Computed values

Task: estimate the r²SCAN with HSE06 band edges result for the F_i defect in cubic CeO2 (remark: r2SCAN misplaces the host's 4f levels; a lower state may be missing; the guest may have taken a host atom's site; a charge may not be stable; the host's gap may be too narrow; the carriers probably lie mostly on the host's atoms).
Answer: (+1/+3) thermodynamic transition level above the valence band edge 0.93 eV, (+1/+3) thermodynamic transition level below the conduction band edge 2.70 eV, (-1/+1) thermodynamic transition level above the valence band edge 1.42 eV and (-1/+1) thermodynamic transition level below the conduction band edge 2.21 eV

Q: What does transition-state theory on ωB97M-V//r²SCAN+rVV10 give for the reaction Si-H* + hexyne → Si-(hexyne·H)* (hexyne = 3-hexyne) on Si(100)-(2×1) with H-Si-Si-H surface dimers (one H per dimer atom) (in-plane cell area 1.18 nm², pressure of the gas 10 Pa) (remark: r2SCAN+rVV10 missed its lab check on sticking probabilities; a higher saddle may lie on the way; an unconfirmed saddle)?
A: The log10(r_net / s⁻¹) per site at 150 °C, competing reactions neglected is -17.6, the log10(r_net / s⁻¹) per site at 250 °C, competing reactions neglected is -14.4, the log10(r_net / s⁻¹) per site at 350 °C, competing reactions neglected is -12.2 and the log10(r_net / s⁻¹) per site at 450 °C, competing reactions neglected is -10.6.

Task: estimate the r2SCAN result for vacancy-mediated Ni diffusion in Ti5Si3 (P6_3/mcm, hexagonal) (substitutional on the Ti site, paired with V_Ti) (remark: a lower electronic state may exist).
Answer: μ(Ni) in the lowest-energy state 0.02 μ_B, relaxation volume in the lowest-energy state -14.0 Å³, minimum Ni-Si distance in the ground state 2.52 Å and minimum Ni-Ti distance in the ground state 2.57 Å

Q: What does LAK on r²SCAN geometries give for antimony-doped SnO2 (space group P42/mnm) with 6.25% of the tin substituted (1.7×10²¹ dopant atoms/cm³) (non-SOC calculation, ordered array of neutral impurities, host at its undoped r2SCAN lattice constants) (remark: the same calculation in HSE06 missed its lab check)?
A: The calculated doping-induced band gap change between the host-like band edges is -0.202 eV.

Task: estimate the PBEsol result for HfBe2 (P6/mmm) (r2SCAN structure) (remark: the lattice has imaginary phonons at 295 K in one or more functionals).
Answer: product of bulk resistivity and electron mean free path for current along a, with constant mean free path 11.0 ×10⁻¹⁶ Ω m², ρλ along the c axis at constant λ 6.93 ×10⁻¹⁶ Ω m² and ρ×λ figure of merit (constant mean free path, from the isotropic average of the conductivity tensor) 9.22 ×10⁻¹⁶ Ω m²

Task: estimate the rev-vdW-DF2 result for AlCl3 adsorbed on bare Rh(111) (coverage 1.01 per nm², intact) (remark: the same calculation in r2SCAN+rVV10 missed its lab check; at best metastable, as a reacted form is lower in r2SCAN+rVV10).
Answer: energy of adsorption from half an isolated Al2Cl6 molecule -1.52 eV

Q: What does transition-state theory on r²SCAN+rVV10 (no better than guessing on published processes) give for the initial uptake of MoO2Cl2 with no inhibitor on bare cubic TaN(100), distorted versus amorphous HfO2 with 6.7 OH per nm² (precursor supplied at 10 Pa) (remark: this method missed its lab check on sticking probabilities; first steps on ideal surfaces, not a film's selectivity; one patch of a glass that a learned potential made; this approach missed its lab check on selectivity; uptake on TaN(100) may be too high)?
A: The decades of uptake selectivity, TaN(100) over HfO2, at 250 °C is 0.0, the decades of uptake selectivity, TaN(100) over HfO2, at 400 °C is 0.0 and the decades of uptake selectivity, TaN(100) over HfO2, at 550 °C is 0.0.

Q: What does scalar-relativistic r²SCAN give for a neutral V atom interacting with a neutral Os atom in vacuum (lowest state found, V(r)/(Z_1Z_2e²/4πε_0r)) (remark: not checked against measurements; r2SCAN's free V atom has a configuration that isn't the lowest in CCSD(T); lacks spin-orbit coupling, which matters here)?
A: The screening function of the repulsive pair potential at 1 Å is 0.00500, the screening function of the repulsive pair potential at 1.1 Å is 0.00316, the screening function of the repulsive pair potential at 1.2 Å is 0.00192, the screening function of the repulsive pair potential at 1.3 Å is 0.00107, the screening function of the repulsive pair potential at 1.4 Å is 0.000514 and the screening function of the repulsive pair potential at 1.5 Å is 0.000153.

Q: What does transition-state theory on RPBE with PBEsol's prefactor give for a single Al adatom at an A-type step on Al(111) with Mn in every other edge site (remark: the same calculation in r2SCAN+rVV10 missed its lab check on barriers; the added element's arrangement is assumed; only a scale, as the barrier is under 3 kT)?
A: The single-path rate of adatom descent at the step via atomic exchange at 25 °C is 2e+12 s⁻¹, the single-path rate of adatom descent at the step via atomic exchange at 100 °C is 2.1e+12 s⁻¹, the single-path rate of adatom descent at the step via atomic exchange at 250 °C is 2.3e+12 s⁻¹ and the single-path rate of adatom descent at the step via atomic exchange at 400 °C is 2.3e+12 s⁻¹.

Task: estimate the r2SCAN result for t-Hf0.5Zr0.5O2:Al (P42/nmc) with 6.25% Al on the cation sublattice and 1.56% charge-compensating V_O on the O sublattice (epitaxially strained to the (111) plane of the polar phase at +1% biaxial strain, in its own lowest-energy orientation, single Hf15Zr15Al2O63 SQS) (remark: not checked against measurements; the tetragonal cell is distorted, and is tetragonal only on average).
Answer: mean optical dielectric constant 4.76

Task: estimate the HSE06 on r²SCAN geometries result for a Ga atom (bonded to 4 O at 1.85 to 1.89 Å) in non-crystalline InGaZnO4 formed by cooling at 270 kelvin per picosecond (defect-free quenched configuration #6) (remark: such values missed their lab check; a learned potential made the glass).
Answer: ⁷¹Ga quadrupolar coupling constant C_Q 22.0 MHz

Task: estimate the r²SCAN+rVV10 result for the etch step CF4(g) → CF3 (on 1 Ir) + F (on 1 Ir) (CF4 breaking its C-F bond) on bare Ir(111) (1.02 nm² cell) (remark: not checked against measurements).
Answer: E_ads of the reactant prior to reaction (more negative = stronger binding) -0.26 eV and reaction energy referenced to the separated reactants -0.30 eV

Task: estimate the r2SCAN result for a Zn atom (neighbours O at 1.94, 1.97, 2.07 and 2.42 Å; H at 1.64 Å; nearest metal Zn at 2.93 Å; 1.64 Å from the defect) at an O vacancy holding one H (charge +1; as H on metal; the missing O was bonded to 1 In and 3 Zn; nearest metals Zn at 1.8 Å, In at 2.1 Å, Zn at 2.4 Å, Zn at 2.4 Å and In at 3.6 Å) in amorphous multicomponent oxide with In, Ga and Zn cations in a mole ratio of 5:1:6 (remark: not checked against measurements; a learned potential made the glass; without the cell's charged background, about 0.2 eV higher per unit of positive charge; with the core hole its sign may differ).
Answer: Zn 1s binding energy shift in the initial-state approximation, relative to the Zn mean in the pristine film 0.36 eV and Zn 1s binding energy shift in the initial-state approximation, relative to the same atom without the defect 0.70 eV

Q: What does r2SCAN give for Mo (Im-3m, cubic) (uniaxial strain εzz, z ⊥ (111), εxx = εyy = εxy = 0) (remark: past the first instability in r2SCAN)?
A: The d(Mo–Mo) (most elongated Mo–Mo bond, tensile strain ε = 15%) is 3.139 Å, the d(Mo–Mo) (most elongated Mo–Mo bond, tensile strain ε = 18%) is 3.220 Å, the d(Mo–Mo) (most elongated Mo–Mo bond, tensile strain ε = 21%) is 3.302 Å, the d(Mo–Mo) (most elongated Mo–Mo bond, tensile strain ε = 24%) is 3.384 Å, the d(Mo–Mo) (most elongated Mo–Mo bond, tensile strain ε = 27%) is 3.466 Å and the d(Mo–Mo) (most elongated Mo–Mo bond, tensile strain ε = 30%) is 3.548 Å.

Task: estimate the r²SCAN+rVV10 result for orthorhombic Pbca (antipolar) ZrO2 doped with Sn at a 6.25% cation-site fraction and made O-deficient by uncompensated vacancies on 3.12% of O sites (stress-free, Zr30Sn2O62 SQS supercell, one configuration).
Answer: unit-cell volume per cation site 33.70 Å³

Q: What does ωB97X-D3(BJ) give for the product complex of the gas-phase reaction Al(CH3CH(CH3)O)(CH3)2 + SiF(OH)(OSiH3)2 → Al(OSiF(OSiH3)2)(CH3)2 + CH3CH(CH3)OH (singlet; second reactant: a molecular model of a silanol beside a fluoride; surface modeled: silica)?
A: The entropy relative to the separated reactants at 298 K and 1 bar is -231.4 J/(mol K) and the Hirshfeld partial charge summed over the first reactant's atoms is 0.15 e.

Task: estimate the HSE06 ΔSCF on r²SCAN+rVV10 geometries result for a surface O atom (bonded to H and Si, and to B of the adsorbate; donating an H bond to O; 0.1 Å below the adsorbate-free surface's top heavy atom) beside intact adsorbed BBr3 on low-cristobalite SiO2 (101) facet terminated by single silanols at 4.9/nm² (coverage 0.61 × 10¹⁴ cm⁻²) (remark: its lab check passed, but had no case like this).
Answer: oxygen 1s ionisation energy referred to the adsorbate-free surface's vacuum level after calibration against a single measured line 540.17 eV and oxygen 1s core-electron binding energy shift (ΔCEBE) from the same level in the substrate 2.22 eV

Q: What does transition-state theory on PBE0-D3(BJ) give for the gas-phase reaction RuF3 + SiH4 → RuHF2 + SiH3F (remark: not checked against measurements; the reactants first form a complex; oxidative addition wasn't searched)?
A: The log10(k′/s⁻¹), with k′ the pseudo-first-order rate constant at 100 Pa co-reactant and 300 °C is 6.2 and the log10(k′/s⁻¹), with k′ the pseudo-first-order rate constant at 100 Pa co-reactant and 400 °C is 5.8.

Q: What does G0W0 from r²SCAN + r²SCAN relaxation energies give for Pd on Si's site in 3C-SiC (F-43m) (remark: less sure for a partly filled d or f shell; not converged with the cell's size; not checked against measurements)?
A: The (+1/+2) thermodynamic transition level above the valence band edge is 0.65 eV.

Q: What does HISS give for interstitial hydrogen near the 4H-SiC(0001)/Al2O3 interface (2.5 Å into the 4H-SiC from interface 1, the Si face, (0001), of 4H-SiC against Al2O3, bonded to 1 C + 1 Si at charge +1, bonded to 3 Si at charge -1) (remark: one site in one model; shallow levels aren't counted; its depth differs with its charge)?
A: The stable charge state at the VBM of 4H-SiC is 1 e and the equilibrium charge state at EF = EC in 4H-SiC is -1 e.

Q: What does ωB97X-D3(BJ) give for gaseous (SiH3)2O⁺ (doublet, cation of: disiloxane)?
A: The central-atom Hirshfeld charge q(Si) is 0.59 e, the lowest partial atomic charge (Hirshfeld) on a lone hydrogen attached to the central silicon is 0.00 e, the maximum Hirshfeld charge among terminal H ligands on the Si center is 0.09 e, the Hirshfeld charge on the siloxo ligand is 0.32 e, the Hirshfeld spin population on the central Si atom is 0.12 and the minimum Hirshfeld spin population on a terminal H atom bonded to the central Si is 0.02.

Q: What does r²SCAN+rVV10 give for a free-standing (001) film of 6 cation layers cut from antipolar orthorhombic (Pbca) HfO2 (indexed on a 10.0 × 5.2 × 5.0 Å cell, at +3% biaxial strain, bare) (remark: not checked against measurements)?
A: The mean bond distance from surface O to its 2 nearest-neighbor cations is 1.97 Å, the average Bader charge of 2-fold coordinated surface O is -1.23 e, the mean bond distance from surface O to its 3 nearest-neighbor cations is 2.10 Å and the average Bader charge of 3-fold coordinated surface O is -1.29 e.

Q: What does LDA on PBEsol geometries give for randomly distributed substitutional Mo on Al sites in Mo3Al (Pm-3n, cubic) (48% of Al sites, equivalent to 12.0 per 100 total lattice sites)?
A: The Fermi-level DOS per atom is 0.62 states/(eV atom).

Task: estimate the scalar-relativistic r²SCAN result for an isolated pair of neutral Ne and Mn atoms (lowest electronic state found, spin-unrestricted).
Answer: expectation value of S² at a separation of 0.125 Å 0.93, expectation value of S² at a separation of 0.15 Å 3.75, expectation value of S² at a separation of 0.2 Å 3.75, expectation value of S² at a separation of 0.25 Å 3.75, expectation value of S² at a separation of 0.3 Å 3.75 and expectation value of S² at a separation of 0.35 Å 3.77